r2SCAN+rVV10 gives Mg- and W-codoped o-Hf0.5Zr0.5O2 (Pca2₁), Mg at 6.25% and W at 6.25% of the cation sublattice (fully relaxed Hf14Zr14Mg2W2O64 supercell, one special quasi-random structure) an effective coordination number around W of 6.3, a mean bond length around W of 1.969 Å, an effective coordination number around O of 3.3 and a mean bond length around O of 2.114 Å.